## FeSbO4 in F222, +0.8% biaxial strain in the (100) plane
PBE results
atomic volume: 13.0 Å3/atom